Compound; Symmetry; Case; Theory; Remark; Result
Ta4Pd; Fmmm; -; DFT-PBEsol; -; N(E) within ~0.2 eV of EF 1.033 states/eV per atom
Ni₂GaP; P2₁/c; (010)-oriented surface, 8.4 Å film; BEEF-vdW; -; N(E) within ~0.2 eV of EF 0.578 states/eV per atom
Ir₃Rh; -; film, in (0001) orientation,, about 11 Å thick, with Co for the outermost Ir; DFT (r2SCAN); -; "N(E) within ~0.2 eV of EF 1.139 states/eV per atom; spin polarization around the Fermi energy -16.05 %; max. atomic spin moment ms 2.210 μB"
ordered W₀.₅Mo₀.₅Pt₂; P4/mmm; (110)-oriented surface, 7.8 Å film; DFT-PBEsol; -; N(E) within ~0.2 eV of EF 0.894 states/eV per atom
CoAl₃; P6₃/mmc; (0001)-oriented surface, 11.2 Å film; DFT (LDA); -; N(E) within ~0.2 eV of EF 0.591 states/eV per atom
Ti2Pd2Sn; R-3m; (10-11) surface, 11.1 Å film; DFT (r2SCAN); -; "N(E) within ~0.2 eV of EF 0.591 states/eV per atom; spin polarization around the Fermi energy 32.13 %; max. atomic spin moment ms 1.261 μB"
La₄InGa₂; R3̄m; -; DFT-PBEsol; -; "N(E) within ~0.2 eV of EF 1.020 states/eV per atom; C11 63.78 GPa; C12 51.85 GPa; C13 22.53 GPa; C33 84.58 GPa; C44 9.17 GPa"
MnRu₂As; Fm3̄m; (110)-oriented surface, 4.2 Å film; PBEsol+SOC; -; "N(E) within ~0.2 eV of EF 1.158 states/eV per atom; max. atomic spin moment ms 3.334 μB; maximum absolute local orbital moment 0.058 μB"
Y₂BiTe; R3̄m; (112̄0)-oriented surface, 4.4 Å film; SG4; doubtful; N(E) within ~0.2 eV of EF 0.741 states/eV per atom
Mg₄Au₃Cu; R3̄m; (112̄0)-oriented surface, 6.8 Å film; DFT-PBEsol; -; N(E) within ~0.2 eV of EF 0.363 states/eV per atom
FeIrGa; P6̄2m; -; DFT (r2SCAN); -; "N(E) within ~0.2 eV of EF 0.394 states/eV per atom; spin polarization around the Fermi energy -23.26 %; Voigt–Reuss–Hill shear modulus 70.02 GPa; E_Hill 187.2 GPa; C11 333.0 GPa; C12 195.2 GPa"
La3Zn2Sn2; Immm; -; hybrid DFT (HSE06); -; N(E) within ~0.2 eV of EF 0.590 states/eV per atom